At the PBEsol on HSE06 geometries level, a Nb–F defect pair (Nb_Zr–F_i) in monoclinic zirconium oxide (P21/c) (q = -2, S = 1, approximate C1 symmetry) shows a total spin population on the F atoms of 0.01 electrons, a total spin population on the Nb atoms of 1.24 electrons, a total spin population on the O atoms of 0.47 electrons and a total spin population on the Zr atoms of 0.29 electrons.